First-principles data

Within DD-RSH-CAM, a Re-for-Ga substitution (Re(Ga)) in β-gallium(III) oxide (4i site, CN = 6 (O), mean d = 2.00 Å) (remark: a further charge may be stable) is found to have a lower end of the stable charge-state range of 0.00 e.

Interstitial F in HfZrO4 (Cmmm) was studied in HSE (remark: a lower state may be missing; this method missed its lab check), where its lower end of the stable charge-state range equals -1 e.

A Sb-for-Cd substitution (Sb(Cd)) in zinc blende cadmium sulphide (F4̄3m, no. 216) was studied in r²SCAN with HSE06 band edges (remark: a further charge may be stable), where its lower end of the stable charge-state range equals 0.00 e.

A Ru-for-Ge substitution (Ru(Ge)) in α-quartz germania was studied in HSE (remark: a charge may not be stable), where its lower end of the stable charge-state range equals -2 e.

Within HSE, an As-for-Ba substitution (As(Ba)) in tetragonal perovskite BTO (remark: the perfect host is probably unstable at 0 K; a further charge may be stable) is found to have a lower end of the stable charge-state range of 0.00 e.

Within r²SCAN+rVV10 with HSE06 band edges, a Mo-for-B substitution (Mo(B)) in h-boron nitride (P6₃/mmc, no. 194) (remark: a charge may not be stable) is found to have a lower end of the stable charge-state range of -2 e.

Within r²SCAN with HSE06 band edges, a Sb-for-S substitution (Sb(S)) in zinc blende ZnS (F4̄3m, no. 216) (remark: this method missed its lab check) is found to have a lower end of the stable charge-state range of -1 e.

Within DD-RSH-CAM, interstitial Cr (Crᵢ) in β-molybdenum disilicide (P6₂22, no. 180) (remark: a lower state may be missing; a charge may not be stable; this method missed its lab check) is found to have a lower end of the stable charge-state range of -2 e.

Within DD-RSH-CAM, a H-for-F substitution (H(F)) in trigonal yttrium oxyfluoride (remark: the carriers may be the host's own; a charge may not be stable) is found to have a lower end of the stable charge-state range of -2 e.

Within DD-RSH-CAM, a Re-for-Mg substitution (Re(Mg)) in MgO (magnesia) is found to have a lower end of the stable charge-state range of -1 e.

Within HSE, I on a lattice site (I(Ge)) in Ge (germanium) (remark: this method missed its lab check) is found to have a lower end of the stable charge-state range of 0.00 e.

Within HSE, a Sn-for-Nb substitution (Sn(Nb)) in zeta-niobium(V) oxide (remark: not checked against measurements) is found to have a lower end of the stable charge-state range of -1 e.

Interstitial vanadium (V, which isn't a vacancy) in diamond cubic Si (Fd-3m) was studied in r²SCAN with HSE06 band edges (remark: a lower state may be missing; a charge may not be stable), where its lower end of the stable charge-state range equals -1 e.

A Na-for-Mo substitution (Na(Mo)) in rhombohedral molybdenum disulphide was studied in DD-RSH-CAM (remark: a charge may not be stable), where its lower end of the stable charge-state range equals -3 e.

An Ag-for-Pb substitution (Ag(Pb)) in orthorhombic PZO (4h site, CN = 8 (O), d_avg = 2.73 Å) was studied in HSE (remark: a charge may not be stable), where its lower end of the stable charge-state range equals -3 e.

A Zn-for-Y substitution (Zn(Y)) in C-type yttria (Wyckoff position 24d, coordinated by 6 O at an average distance of 2.28 Å) was studied in HSE (remark: the carriers may be the host's own; a charge may not be stable; a further charge may be stable; not checked against measurements), where its lower end of the stable charge-state range equals -3 e.

Interstitial Ni in YAl3N4 (Cm) (an ordered alloy) was studied in r²SCAN with HSE06 band edges (remark: a lower state may be missing; a further charge may be stable), where its lower end of the stable charge-state range equals 0.00 e.

Within DD-RSH-CAM, a Se-for-N substitution (Se(N)) in β-silicon nitride (2c site, 3-fold coordinated by silicon, average site–Si distance 1.73 Å) (remark: this method missed its lab check) is found to have a lower end of the stable charge-state range of -1 e.

Within DD-RSH-CAM, Si on Mo's site in 2H-MoTe2 (P63/mmc) (remark: a charge may not be stable) is found to have a lower end of the stable charge-state range of -2 e.

Interstitial F (Fᵢ) in macedonite (PTO) was studied in r²SCAN with HSE06 band edges (remark: a lower state may be missing; a further charge may be stable), where its lower end of the stable charge-state range equals -1 e.

Within r²SCAN+rVV10 with HSE06 band edges, Sb on Se's site in alpha-GeSe (Pnma) (remark: this method missed its lab check) is found to have a lower end of the stable charge-state range of -1 e.

Interstitial Ru (Ruᵢ) in In₃AlAs₄ (P4̄3m, no. 215) (alloy with an ordered atomic arrangement) was studied in DD-RSH-CAM (remark: a lower state may be missing; this method missed its lab check), where its lower end of the stable charge-state range equals 0.00 e.

Within HSE, interstitial Ta in monoclinic As2Se3 (P21/c) (remark: a lower state may be missing; a further charge may be stable; this method missed its lab check) is found to have a lower end of the stable charge-state range of -1 e.

Within r²SCAN with HSE06 band edges, an Au-for-Si substitution (Au(Si)) in Si₂ON₂ (disilicon dinitride oxide) (Cmc2₁, no. 36) is found to have a lower end of the stable charge-state range of -5 e.